DFT results

formula; case; method; B-O Wiberg bond order (bond to the leaving group); q_IAO(central B) [e]; q_IAO(leaving O) [e]; bond order (Wiberg) of the nascent B–O bond
the first transition state in the aqueous cleavage of the B-O bond of B(OH)2-OSi(OH)3 (a cluster model of borosilicate glass) by H3PO4; "no further explicit waters, etchant at 1 mol/L, associative path; at this point: B-O forms and H transfer"; ωB97M-V/SMD//B3LYP-D4; 0.63; 0.89; -0.82; 0.63